formula	theory	result
Pnma ScAlO3 (001) on a Fm-3m Cs2SnCl6 (110) substrate	r²SCAN+rVV10 with HSE06 band edges	valence band offset ΔEv (positive if lower in Cs2SnCl6) 1.05 eV; conduction band offset ΔEc (positive if lower in Cs2SnCl6) 3.67 eV
Pnma SrTa2O6 (100) on a Pm-3m SrTiO3 (110) substrate	r²SCAN+rVV10 with HSE06 band edges	valence band offset ΔEv (positive if lower in SrTiO3) -0.649 eV; conduction band offset ΔEc (positive if lower in SrTiO3) 0.819 eV
Pnma CaZrO3(010) on P21/m ZrSe3(001)	r²SCAN+rVV10 with HSE06 band edges	valence band offset ΔEv (positive if lower in ZrSe3) -1.01 eV; conduction band offset ΔEc (positive if lower in ZrSe3) 3.67 eV
I-42d CuBS2 (101) on a C2/c BiVO4 (010) substrate	r²SCAN+rVV10 with HSE06 band edges	valence band offset ΔEv (positive if lower in BiVO4) 2.13 eV; conduction band offset ΔEc (positive if lower in BiVO4) 1.72 eV
P21/m HfS3 (001) on a P-4m2 AlInAs2 (100) [zincblende (110)] substrate	r²SCAN+rVV10 with HSE06 band edges	valence band offset ΔEv (positive if lower in AlInAs2) -1.36 eV; conduction band offset ΔEc (positive if lower in AlInAs2) -0.824 eV
I41/amd TiO2 (112) on a Cmcm La3TaO7 (100) substrate	r²SCAN+rVV10 with HSE06 band edges	valence band offset ΔEv (positive if lower in La3TaO7) -2.82 eV; conduction band offset ΔEc (positive if lower in La3TaO7) -4.15 eV
R-3m NaTlO2 (10-14) on a F-43m ZnSe (110) substrate	r²SCAN+rVV10 with HSE06 band edges	valence band offset ΔEv (positive if lower in ZnSe) -1.65 eV; conduction band offset ΔEc (positive if lower in ZnSe) -2.16 eV
P4/nmm ThOS (001) on a Fd-3m Ge (110) substrate, coincidence cell 2	r²SCAN+rVV10 with HSE06 band edges	valence band offset ΔEv (positive if lower in Ge) -1.76 eV; conduction band offset ΔEc (positive if lower in Ge) -0.582 eV
Cmcm InVO4 (010) on a P63/mmc MoS2 (0001) substrate	r²SCAN+rVV10 with HSE06 band edges	valence band offset ΔEv (positive if lower in MoS2) -3.73 eV; conduction band offset ΔEc (positive if lower in MoS2) -0.528 eV
Fm-3m ZrO2(110) on R-3c InBO3(10-11)	r²SCAN+rVV10 with HSE06 band edges	valence band offset ΔEv (positive if lower in InBO3) 1.23 eV; conduction band offset ΔEc (positive if lower in InBO3) 1.47 eV
F-43m GaSb (110) on a C2/m AlNbO4 (110) substrate	r²SCAN+rVV10 with HSE06 band edges	valence band offset ΔEv (positive if lower in AlNbO4) 4.04 eV; conduction band offset ΔEc (positive if lower in AlNbO4) -0.460 eV
R-3 ZnSnF6 (01-12) on a P63/mmc WS2 (0001) substrate	r²SCAN+rVV10 with HSE06 band edges	valence band offset ΔEv (positive if lower in WS2) -6.35 eV; conduction band offset ΔEc (positive if lower in WS2) -1.53 eV
P213 RuSi (110) on a Fm-3m NaF (100) substrate, coincidence cell 2	r²SCAN+rVV10 with HSE06 band edges	valence band offset ΔEv (positive if lower in NaF) 4.99 eV; conduction band offset ΔEc (positive if lower in NaF) -3.15 eV
P-3m1 HfSe2(0001) on P-3m1 La2O3(0001), fit 2	r²SCAN+rVV10 with HSE06 band edges	valence band offset ΔEv (positive if lower in La2O3) 0.331 eV; conduction band offset ΔEc (positive if lower in La2O3) -3.94 eV
P6/mmm Li3N (10-10) on a P63/mmc MoTe2 (0001) substrate	r²SCAN+rVV10 with HSE06 band edges	valence band offset ΔEv (positive if lower in MoTe2) 0.565 eV; conduction band offset ΔEc (positive if lower in MoTe2) 1.36 eV
I-4 ZnIn2Se4(100) on Pm-3m SrZrO3(100)	r²SCAN+rVV10 with HSE06 band edges	valence band offset ΔEv (positive if lower in SrZrO3) -0.760 eV; conduction band offset ΔEc (positive if lower in SrZrO3) -3.79 eV
I41/a SrZnF4 (101) on a R-3c Al2O3 (01-12) substrate	r²SCAN+rVV10 with HSE06 band edges	valence band offset ΔEv (positive if lower in Al2O3) -2.22 eV; conduction band offset ΔEc (positive if lower in Al2O3) -2.76 eV
P63/mmc WSe2 (0001) on a Fm-3m Li2Se (111) substrate	r²SCAN+rVV10 with HSE06 band edges	valence band offset ΔEv (positive if lower in Li2Se) 0.0420 eV; conduction band offset ΔEc (positive if lower in Li2Se) -2.22 eV
Pnma Sr2Si (100) on a P63/mmc MoTe2 (0001) substrate	r²SCAN+rVV10 with HSE06 band edges	valence band offset ΔEv (positive if lower in MoTe2) 0.804 eV; conduction band offset ΔEc (positive if lower in MoTe2) 0.387 eV
I-42d AgGaS2 (103) on a Fd-3m Si (111) substrate, coincidence cell 3	r²SCAN+rVV10 with HSE06 band edges	valence band offset ΔEv (positive if lower in Si) -0.532 eV; conduction band offset ΔEc (positive if lower in Si) 0.623 eV
F-43m ScNiSb (110) on a Fd-3m Si (110) substrate, coincidence cell 2	r²SCAN+rVV10 with HSE06 band edges	valence band offset ΔEv (positive if lower in Si) 0.288 eV; conduction band offset ΔEc (positive if lower in Si) -0.468 eV
I-42m Cu2ZnGeS4 (001) on a P-3m1 SrMg2As2 (0001) substrate	r²SCAN+rVV10 with HSE06 band edges	valence band offset ΔEv (positive if lower in SrMg2As2) -0.640 eV; conduction band offset ΔEc (positive if lower in SrMg2As2) -0.836 eV
F-43m AlSb (110) on an I4/mmm Ca4Bi2O (001) substrate	r²SCAN+rVV10 with HSE06 band edges	valence band offset ΔEv (positive if lower in Ca4Bi2O) -0.564 eV; conduction band offset ΔEc (positive if lower in Ca4Bi2O) 0.0673 eV
R-3m TlSbTe2 (10-11) on an I-42d CuInSe2 (110) substrate	r²SCAN+rVV10 with HSE06 band edges	valence band offset ΔEv (positive if lower in CuInSe2) 0.818 eV; conduction band offset ΔEc (positive if lower in CuInSe2) 0.187 eV